DFT results

With r2SCAN+rVV10, we obtain for P-31m Ta2N(11-2-1) on Fm-3m PbSe(110) (remark: this method failed a lab check: work of separation) a W_sep of 1.97 J m⁻².

Calculations on silver indium telluride (001) covered by lithium cobalt oxide (101̄4) with r2SCAN+rVV10 yield a W_sep of 0.423 J m⁻², a shortest nearest-neighbor distance across the interface of 2.26 Å and an interface dipole of -1.04 eV.

With r2SCAN+rVV10, we obtain for Cmcm Nb2B3(010) on P6/mmm TaB2(10-11) a W_sep of 3.79 J m⁻², a shortest nearest-neighbor distance across the interface of 2.22 Å and a contact potential difference (CPD) of -0.406 eV.

Calculations on I41/amd Sn(100) on Fm-3m Pd(110), fit 4 with r2SCAN+rVV10 yield a W_sep of 3.43 J m⁻², a shortest nearest-neighbor distance across the interface of 2.56 Å and a contact potential difference (CPD) of -0.733 eV.